DFT-PBEsol predicts that the (100) surface of Na2CdSiSe4 in I-4 (16.7 Å film) has an electron affinity of 3.75 eV. HISS gives the (11-20) facet of KNCO in R3m, No. 160 (thickness t = 12.5 Å) an electron affinity of 0.94 eV. hybrid DFT (HSE06) gives the (10-11) facet of CoSb2O6 (cobalt antimonate) in P-31m, No. 162 (thickness t = 9.4 Å) (remark: not the ground state) an electron affinity of 5.35 eV. DFT (LDA) gives the (010) surface of GaAl2Sb3 in Cc (19.5 Å film) an electron affinity of 4.33 eV. DFT (r2SCAN) gives the (001) facet of KBr3 (potassium tribromide) in P-1, No. 2 (thickness t = 14.0 Å) an electron affinity of 4.26 eV. r2SCAN+D3(BJ) gives the (001) facet of YInO3 (yttrium indium oxide) in Pnma, No. 62 (thickness t = 8.2 Å) an electron affinity of 3.60 eV. DFT (r2SCAN) gives a sheet of BiGaSnTe in R3m (1 layer) (remark: doubtful) an electron affinity of 3.77 eV. hybrid DFT (HSE06) gives a two-dimensional crystal of Ge8S3Se3Te2 in Cm, No. 8 (1-layer) (remark: doubtful) an electron affinity of 3.33 eV. HISS predicts that the (100) facet of BeCdSe2 in Pmn2_1, No. 31 (thickness t = 11.7 Å) has an electron affinity of 3.35 eV. hybrid DFT (HSE06) predicts that a sheet of BSe has an electron affinity of 2.43 eV. HSE06+D3 predicts that a two-dimensional crystal of SnI2O6F2 in P2_1, No. 4 (1-layer) has an electron affinity of 3.21 eV. r2SCAN+rVV10 predicts that the (11-20) facet of BaAlSnH in P3m1, No. 156 (thickness t = 9.1 Å) has an electron affinity of 3.31 eV. DFT (r2SCAN) gives the (11-20) facet of ordered Ba0.5Sr0.5O in P-6m2, No. 187 (thickness t = 9.1 Å) an electron affinity of 0.88 eV. hybrid DFT (HSE06) predicts that the (100) facet of Hg2ZnO3 in Cmc2_1, No. 36 (thickness t = 10.5 Å) has an electron affinity of 4.47 eV. hybrid DFT (HSE06) predicts that the (010) facet of In4GaP4As in Imm2, No. 44 (thickness t = 8.2 Å) has an electron affinity of 3.76 eV. hybrid DFT (HSE06) predicts that the (100) surface of Ga5As3Sb2 in I-4m2 (4.1 Å film) has an electron affinity of 3.70 eV. DFT-PBEsol predicts that the (11-20) facet of Ga3AlP2Sb2 in P3m1, No. 156 (thickness t = 4.1 Å) has an electron affinity of 3.91 eV. DFT-PBEsol predicts that the (001) facet of Sn2Se3 (tin sesquiselenide) in Pnma, No. 62 (thickness t = 7.1 Å) has an electron affinity of 4.81 eV. r2SCAN+D3(BJ) predicts that a two-dimensional crystal of ordered PtS1.5Se0.5 has an electron affinity of 4.55 eV. hybrid DFT (HSE06) gives the (010) facet of FeBi2F8 in C2/m, No. 12 (thickness t = 3.7 Å) an electron affinity of 2.95 eV. DFT-PBEsol gives the (10-11) surface of 4H-Ge in P63/mmc (10.9 Å film, hydrogen-capped) an electron affinity of 3.72 eV. HSE12s gives Br substituting for I (next to 2 Mg and 1 Sr) in a sheet of SrMg2I6 (1/18 substitution) an electron affinity of 2.69 eV. DFT (r2SCAN) predicts that the (110) facet of RbSb2 in C2/m, No. 12 (thickness t = 8.0 Å) has an electron affinity of 2.48 eV. r2SCAN+D3(BJ)+SOC predicts that the (010) facet of ordered Mg0.5Zn0.5Te in Pna2_1, No. 33 (thickness t = 8.9 Å) has an electron affinity of 2.98 eV.